First-principles data

Crystal & Symmetry & Theory & Remark & E$_{mix}$ (ref. PdSe and PdTe, both P63/mmc) [meV per atom] \\
\hline
hexagonal Pd$_{2}$TeSe & P$\bar{6}$m2, hexagonal & AM05 & doubtful: it includes the strain energy of another functional's geometry & 10.71 \\